Simulation summary

r2SCAN ΔSCF on r2SCAN+rVV10 geometries predicts that a C atom (in C2H7NSSb; bonded to 3 H and N; one of 2 alike) of the adsorbed product of the step O-Sb(NMe2)2* + H2S → O-Sb(NMe2)(SH)* + HNMe2 (earlier: Sb(NMe2)3 binds at O-H and loses NMe2 as HNMe2) on α-cristobalite SiO2 (101) with silanol number αOH = 4.9 nm⁻² (single silanols) (adsorbed at an areal density of 0.61/nm²) (remark: not checked against measurements; the product may have lower forms; less sure, as electrons probably drifted into a level that the hole pulls down) has a core-level C 1s binding-energy shift (relative to C bonded to 3 H and N in gaseous Sb(NMe2)3) of 0.53 eV and a final-state (screening) part of the C 1s shift (relative to C bonded to 3 H and N in gaseous Sb(NMe2)3) of -0.47 eV. PBEsol ΔSCF on r2SCAN+rVV10 geometries predicts that a C atom (bonded to 2 H and 2 C; one of 2 alike) of intact adsorbed BuNH2 on clean Ru(0001) (adsorbed at an areal density of 0.99/nm²) (remark: not checked against measurements) has a core-level C 1s binding-energy shift (relative to C bonded to 2 H and 2 C in gaseous BuNH2, a mean over 2 such atoms, after adding the adsorbate-free surface's work function) of -0.66 eV. r2SCAN ΔSCF on r2SCAN+rVV10 geometries gives a C atom (in C8H25N4Ti; bonded to 3 H and N; one of 8 alike) of reacted Ti(NMe2)4 (turned into C8H25N4Ti (with H from the slab, on O)) on β-Si3N4(0001) surface with 6.0 OH and 6.0 NH groups per nm² (adsorbed at an areal density of 0.67/nm²) (remark: not checked against measurements; the surface is metastable, as it has a lower form; other products may be lower) a carbon 1s core-level binding-energy shift relative to C bonded to 3 H and N in gaseous Ti[N(CH3)2]4, mean of 8 atoms of this kind of -0.07 eV, an initial-state part of the C 1s shift (relative to C bonded to 3 H and N in gaseous Ti(NMe2)4, a mean over 8 such atoms) of 0.77 eV and a final-state (screening) part of the C 1s shift (relative to C bonded to 3 H and N in gaseous Ti(NMe2)4, a mean over 8 such atoms) of -0.84 eV. HSE06 ΔSCF on r2SCAN+rVV10 geometries predicts that a C atom (in C12H10Co2O6; bonded to H, C and 2 Co) of reacted dicobalt hexacarbonyl tert-butylacetylene (rearranged) on clean m-ZrO2(-111) (adsorbed at an areal density of 0.75/nm²) (remark: not checked against measurements; other products may be lower) has a core-level C 1s binding-energy shift (relative to C bonded to H, C and 2 Co in gaseous CCTBA) of -0.24 eV. r2SCAN ΔSCF on r2SCAN+rVV10 geometries gives a C atom (in a molecule with no bond to the surface; bonded to 2 C and 2 Co) of intact adsorbed dicobalt hexacarbonyl tert-butylacetylene on α-Al2O3 (0001) (hydroxylated, bridging OH: 15.3 nm⁻²) (adsorbed at an areal density of 0.73/nm²) (remark: not checked against measurements) a core-level C 1s binding-energy shift (relative to C bonded to 2 C and 2 Co in gaseous CCTBA) of -0.91 eV, an initial-state part of the C 1s shift (relative to C bonded to 2 C and 2 Co in gaseous CCTBA) of -0.24 eV and a final-state (screening) part of the C 1s shift (relative to C bonded to 2 C and 2 Co in gaseous CCTBA) of -0.67 eV. RPBE ΔSCF on r2SCAN+rVV10 geometries gives a C atom (in C5H5; bonded to H and 2 C, and to Cu of the surface; one of 5 alike) of reacted LaCp3 (split into C10H10La (on Cu) and C5H5 (on Cu)) on clean Cu(111) (adsorbed at an areal density of 1.14/nm²) (remark: not checked against measurements; other products may be lower) a core-level C 1s binding-energy shift (relative to C bonded to H, 2 C and La in gaseous LaCp3, after adding the adsorbate-free surface's work function) of -0.66 eV. HSE06 ΔSCF on r2SCAN+rVV10 geometries gives a C atom (bonded to 3 H and Si; C-Si 1.87 Å) of intact adsorbed SiMe3(NMe2) on bare Si(111), with adatoms and rest atoms (2×2) (adsorbed at an areal density of 0.65/nm²) (remark: not checked against measurements; the real surface's full reconstruction is left out) a core-level C 1s binding-energy shift (relative to C bonded to 3 H and Si in gaseous SiMe3(NMe2), 1.88 Å from its heavy neighbour) of 0.93 eV. r2SCAN ΔSCF on r2SCAN+rVV10 geometries gives a C atom (in C2H6In; bonded to 3 H and In; one of 2 alike) of the adsorbed product of the step O-H* + InMe3 → O-InMe2* + CH4 on hydroxylated monoclinic (-111) HfO2 with surface densities of 2.3 × 10¹⁴ cm⁻² terminal OH, 2.3 × 10¹⁴ cm⁻² bridging OH and 2.3 × 10¹⁴ cm⁻² H2O (adsorbed at an areal density of 0.76/nm²) (remark: not checked against measurements; the product may have lower forms) a C 1s binding energy shift with respect to C bound to 3 H and one In in gaseous trimethylindium of -0.60 eV, a ΔEIS(C 1s) relative to C bonded to 3 H and In in gaseous InMe3 of 0.25 eV and a core-hole screening contribution to the carbon 1s shift relative to C bonded to 3 H and In in gaseous InMe3 of -0.85 eV.